Task: estimate the AM05 result for a neutral Ti self-interstitial (Ti(i)) in TiWP2 (P-3m1) (36-atom cell).
Answer: D(E) averaged from about 0.4 eV below to about 0.4 eV above EF 0.477 states/eV per atom

Task: estimate the DFT (LDA) result for ordered La4SbSe2.5S0.5 (Cm) (far pair).
Answer: D(E) averaged from about 0.4 eV below to about 0.4 eV above EF 0.499 states/eV per atom

Q: What does DFT-HSE06 give for CdHgS2 (P-4m2)?
A: The ΔEf is -0.52 eV/atom.

Task: estimate the r²SCAN+SOC result for a neutral Mg-on-Ba antisite defect (MgBa) in Ba2MgGa4Al3 (P-4m2) (30-atom cell).
Answer: D(E) averaged from about 0.4 eV below to about 0.4 eV above EF 0.311 states/eV per atom

Task: estimate the PET-OMat-S (machine-learned potential) result for IrPd2Zn5 (I4/mmm) (remark: without LO-TO splitting).
Answer: highest optical phonon frequency at Γ 210 cm-1

Q: What does DFT-PBEsol give for the ordered InP0.2As0.4Sb0.4(100) surface (Imm2) (6.6 Å film)?
A: The surface energy γ is 0.54 J/m^2.

Q: What does r²SCAN+SOC give for Pd incorporated on the Cu sublattice (PdCu) in Nb5Cu4Si4 (I4/m) (1 in 12)?
A: The D(E) averaged from about 0.4 eV below to about 0.4 eV above EF is 0.338 states/eV per atom.

Q: What does DFT-HSE06 give for ordered TiIrSi0.75Ge0.25 (Pm) (remark: doubtful: the cells may differ in a second way, such as a distortion that only some of them made, so their differences needn't come from the stated change)?
A: The D(E) averaged from about 0.4 eV below to about 0.4 eV above EF is 0.414 states/eV per atom and the mixing energy relative to TiIrSi and TiIrGe in the Pnma structure is -4.986 meV atom⁻¹.